DFT results

According to r2SCAN+U, Cr2VF6 [P2_1/c] has a density ρ of 3.91 g/cm^3.
At the r²SCAN level, Li2Ag2In [P4_12_12] shows a density ρ of 6.76 g/cm^3, an energy relative to the most stable decomposition products of 46 meV atom⁻¹, a cohesive energy E_c of 2.47 eV atom⁻¹ and a N(E_F) of 0.36 per eV per atom.
According to r2SCAN+U, SrCeScO4 [Cmc2_1] has a density ρ of 5.47 g/cm^3 and an energy relative to the most stable decomposition products of 35 meV atom⁻¹.
According to r²SCAN, Na5Cr2Nb3O10 [R3m] has a density ρ of 5.13 g/cm^3 and a cohesive energy E_c of 5.38 eV atom⁻¹.